DFT results

Ba2V4Te3O18 [C2/c]; r²SCAN + spin-orbit coupling; valence spin splitting: 0.00 meV; valence spin splitting coefficient α: 0.00 eV Å; conduction spin splitting: 0.00 meV; conduction spin splitting coefficient α: 0.00 eV Å
C9H8N4 [P42/n]; r²SCAN + spin-orbit coupling; valence spin splitting: 0.00 meV; valence spin splitting coefficient α: 0.00 eV Å; conduction spin splitting: 0.00 meV; conduction spin splitting coefficient α: 0.00 eV Å
Ca2PbHfO6 [P2_1/c]; r²SCAN + spin-orbit coupling; valence spin splitting: 0.00 meV; valence spin splitting coefficient α: 0.00 eV Å; conduction spin splitting: 0.00 meV; conduction spin splitting coefficient α: 0.00 eV Å
Tl4IBr3 [Cmmm]; r²SCAN + spin-orbit coupling; valence spin splitting: 0.00 meV; valence spin splitting coefficient α: 0.00 eV Å; conduction spin splitting: 0.00 meV; conduction spin splitting coefficient α: 0.00 eV Å
NaBaBi [P-62m]; r²SCAN + spin-orbit coupling; valence spin splitting: 0.00 meV; conduction spin splitting: 0.00 meV
C12H11IN2S [Cc]; r²SCAN + spin-orbit coupling; valence spin splitting: 8 meV; conduction spin splitting: 0.00 meV
Ac2In(SH)S4 [Cmc2_1]; r²SCAN + spin-orbit coupling; valence spin splitting: 2 meV; valence spin splitting coefficient α: 0.07 eV Å; conduction spin splitting: 1 meV; conduction spin splitting coefficient α: 0.09 eV Å
Rb2SnTeS2 [C2/m]; r²SCAN + spin-orbit coupling; valence spin splitting: 0.00 meV; valence spin splitting coefficient α: 0.00 eV Å; conduction spin splitting: 0.00 meV; conduction spin splitting coefficient α: 0.00 eV Å
Ag2Sc2ZrS6 [P-31m]; r²SCAN + spin-orbit coupling; valence spin splitting: 0.00 meV; valence spin splitting coefficient α: 0.00 eV Å; conduction spin splitting: 0.00 meV; conduction spin splitting coefficient α: 0.00 eV Å
Cs2SiSeS2 [C2/m]; r²SCAN + spin-orbit coupling; valence spin splitting: 0.00 meV; valence spin splitting coefficient α: 0.00 eV Å; conduction spin splitting: 0.00 meV; conduction spin splitting coefficient α: 0.00 eV Å
Li4InSbO6 [C2]; r²SCAN + spin-orbit coupling; valence spin splitting: 7 meV; conduction spin splitting: 0.00 meV
TlPt2S3 [R-3m]; r²SCAN + spin-orbit coupling; valence spin splitting: 0.00 meV; valence spin splitting coefficient α: 0.00 eV Å; conduction spin splitting: 0.00 meV; conduction spin splitting coefficient α: 0.00 eV Å
Rb2SrCaBr6 [P2_1/c]; r²SCAN + spin-orbit coupling; valence spin splitting: 0.00 meV; valence spin splitting coefficient α: 0.00 eV Å; conduction spin splitting: 0.00 meV; conduction spin splitting coefficient α: 0.00 eV Å
Ca3GaAs3 [Pnma]; r²SCAN + spin-orbit coupling; valence spin splitting: 0.00 meV; valence spin splitting coefficient α: 0.00 eV Å; conduction spin splitting: 0.00 meV; conduction spin splitting coefficient α: 0.00 eV Å
NaLaP4O12 [P21/c]; r²SCAN + spin-orbit coupling; valence spin splitting: 0.00 meV; valence spin splitting coefficient α: 0.00 eV Å; conduction spin splitting: 0.00 meV; conduction spin splitting coefficient α: 0.00 eV Å
NaLi4TaO5 [C2/m]; r²SCAN + spin-orbit coupling; valence spin splitting: 0.00 meV; valence spin splitting coefficient α: 0.00 eV Å; conduction split off energy: 0.23 eV; conduction spin splitting: 0.00 meV; conduction spin splitting coefficient α: 0.00 eV Å
Mg3WO6 [R-3]; r²SCAN + spin-orbit coupling; valence spin splitting: 0.00 meV; valence spin splitting coefficient α: 0.00 eV Å; conduction spin splitting: 0.00 meV; conduction spin splitting coefficient α: 0.00 eV Å
AgC3O2N4H3 [P-1]; r²SCAN + spin-orbit coupling; valence spin splitting: 0.00 meV; valence spin splitting coefficient α: 0.00 eV Å; conduction spin splitting: 0.00 meV; conduction spin splitting coefficient α: 0.00 eV Å
LiTeO2Cl [P2_1/m]; r²SCAN + spin-orbit coupling; valence spin splitting: 0.00 meV; valence spin splitting coefficient α: 0.00 eV Å; conduction spin splitting: 0.00 meV; conduction spin splitting coefficient α: 0.00 eV Å
CsBiHgCl6 [P312]; r²SCAN + spin-orbit coupling; valence spin splitting: 3 meV; conduction spin splitting: 250 meV
C4H6N11NaO2 [C2/c]; r²SCAN + spin-orbit coupling; valence spin splitting: 0.00 meV; valence spin splitting coefficient α: 0.00 eV Å; conduction spin splitting: 0.00 meV; conduction spin splitting coefficient α: 0.00 eV Å
UO2(SeO4) [P2_1/c]; r²SCAN + spin-orbit coupling; valence spin splitting: 0.00 meV; valence spin splitting coefficient α: 0.00 eV Å; conduction spin splitting: 0.00 meV; conduction spin splitting coefficient α: 0.00 eV Å
Li4BeBr6 [Cc]; r²SCAN + spin-orbit coupling; valence spin splitting: 0.00 meV; conduction spin splitting: 0.00 meV
Ra2CeS4 [Pbam]; r²SCAN + spin-orbit coupling; valence spin splitting: 0.00 meV; valence spin splitting coefficient α: 0.00 eV Å; conduction spin splitting: 0.00 meV; conduction spin splitting coefficient α: 0.00 eV Å